| Formula | Space group | Case | Functional | Computed direct band gap [eV] |
|---|---|---|---|---|
| HfZrTi$_2$O$_8$ | Imm2 | (100) slab, 10.1 Å thick film | DFT-PBE | 1.717 |